We ran HSE06 on TaWGe2Si2(110) (space group P4/mmm, no. 123) (d_slab = 9.3 Å) (remark: doubtful: it includes the strain energy of another functional's geometry) and found that its surface energy is 2.22 J/m2.
When InGeO3(10-10) (space group P-31m, no. 162) (d_slab = 13.9 Å) is calculated with HSE06, the surface energy is 1.06 J/m2.
We ran HISS on Y6CuSe3S2(010) (space group C2/m, no. 12) (d_slab = 17.8 Å) (remark: doubtful: it includes the strain energy of another functional's geometry) and found that its surface energy is 0.98 J/m2.
We ran PBEsol on Y2ZrN3(10-10) (space group P-3m1, no. 164) (d_slab = 5.8 Å) and found that its surface energy is 2.38 J/m2.
We ran PBEsol on HfNb2Mo8(001) (space group C2/m, no. 12) (d_slab = 13.7 Å) and found that its surface energy is 3.35 J/m2.
We ran PBEsol on CdSnZn2Te4(100) (space group C2/m, no. 12) (d_slab = 6.8 Å) and found that its surface energy is 0.35 J/m2.
When a (001) slab of cesium bromodiiodide (CsI2Br) (space group Pnma, no. 62) (d_slab = 9.7 Å) is calculated with r2SCAN, the surface energy is 0.11 J/m2.
We ran r2SCAN on BaGa2Si2(100) (space group Cmcm, no. 63) (d_slab = 4.3 Å) and found that its surface energy is 0.79 J/m2.
We ran r2SCAN on RaSnF6(11-20) (space group R-3, no. 148) (d_slab = 11.3 Å) (remark: doubtful: it includes the strain energy of another functional's geometry) and found that its surface energy is 0.29 J/m2.
When a (110) slab of zinc telluride (ZnTe) (space group F-43m, no. 216) (d_slab = 4.3 Å) is calculated with r2SCAN, the surface energy is 0.26 J/m2. Experimentally, the (110) surface of ZnTe (F-43m) has a surface energy of 0.56 J/m² ((110) face, fracture energy, fracture experiments).
When PbSnSSe(010) (space group Cm, no. 8) (d_slab = 18.8 Å) is calculated with LDA (remark: doubtful: it includes the strain energy of another functional's geometry), the surface energy is 0.44 J/m2.
We ran PET-OMat-S (machine-learned potential) on ordered Mg0.5Cd0.5Te(11-20) (space group R3m, no. 160) (d_slab = 6.9 Å) and found that its surface energy is 0.27 J/m2.
When ScPd6Ga2(100) (space group C2/m, no. 12) (d_slab = 7.6 Å) is calculated with HISS (remark: doubtful: it includes the strain energy of another functional's geometry), the surface energy is 1.51 J/m2.
We ran PET-MAD-S 1.6 (machine-learned potential) on HfIrIn(10-10) (space group P-62m, no. 189) (d_slab = 8.8 Å) and found that its surface energy is 1.94 J/m2.
When IrCo2Al4(0001) (space group R-3m, no. 166) (d_slab = 6.5 Å) is calculated with r2SCAN, the surface energy is 1.95 J/m2.
When Y3C2(11-20) (space group R-3m, no. 166) (d_slab = 3.6 Å) is calculated with r2SCAN, the surface energy is 1.22 J/m2.
When Zr2RhAu6(100) (space group C2/m, no. 12) (d_slab = 12.0 Å) is calculated with r2SCAN, the surface energy is 1.32 J/m2.
When TaAu5(10-10) (space group P-62m, no. 189) (d_slab = 17.1 Å) is calculated with HSE12s (remark: doubtful: it includes the strain energy of another functional's geometry), the surface energy is 1.38 J/m2.
When TiAl2(100) (space group Pmmn, no. 59) (d_slab = 4.6 Å) is calculated with r2SCAN, the surface energy is 1.55 J/m2.
When Ba4Rh2AuZn(11-20) (space group P-6m2, no. 187) (d_slab = 9.0 Å) is calculated with PBEsol, the surface energy is 0.55 J/m2.
We ran PBEsol on MgYRh4Sb2(11-20) (space group R-3m, no. 166) (d_slab = 6.7 Å) (remark: doubtful: this method may have relaxed the cell to another structure than the given one) and found that its surface energy is 1.29 J/m2.
We ran PBEsol on ZrSbSe(100) (space group Immm, no. 71) (d_slab = 5.6 Å) and found that its surface energy is 1.11 J/m2.
We ran LDA on a (100) slab of cadmium selenide (CdSe) (space group Pmmn, no. 59) (d_slab = 6.5 Å) (remark: doubtful: it includes the strain energy of another functional's geometry) and found that its surface energy is 0.40 J/m2.
We ran LDA on MgSc4AgZn2(11-20) (space group R-3m, no. 166) (d_slab = 4.8 Å) (remark: doubtful: it includes the strain energy of another functional's geometry) and found that its surface energy is 1.54 J/m2.
We ran HISS on the (11-20) surface of AlSnS2 (space group R-3m) (8.6 Å film) (remark: doubtful: it includes the strain energy of another functional's geometry) and found that its surface energy is 0.48 J/m2.
We ran r2SCAN on the (110) surface of Mg5Ni (space group P4/mmm) (8.8 Å film) and found that its surface energy is 0.94 J/m2.
We ran r2SCAN+SOC on BaZnAl3(100) (space group I-4m2, no. 119) (d_slab = 13.4 Å) (remark: doubtful: it includes the strain energy of another functional's geometry) and found that its surface energy is 0.85 J/m2.
We ran PBEsol on the (10-11) surface of Mn2Fe2Co (space group R-3m) (8.4 Å film) (remark: doubtful) and found that its surface energy is 3.23 J/m2.
When YbNiGa(001) (space group Pnma, no. 62) (d_slab = 3.7 Å) is calculated with PBEsol, the surface energy is 1.30 J/m2.
We ran r2SCAN on orthorhombic nickel germanide(100) (d_slab = 10.6 Å) and found that its surface energy is 1.97 J/m2.
We ran HSE06 on FeCoPt(110) (space group I4mm, no. 107) (d_slab = 9.5 Å) (remark: doubtful: it includes the strain energy of another functional's geometry) and found that its surface energy is 2.10 J/m2.
We ran WC on BaMg2Au(11-20) (space group R3m, no. 160) (d_slab = 9.6 Å) (remark: doubtful: it includes the strain energy of another functional's geometry) and found that its surface energy is 0.64 J/m2.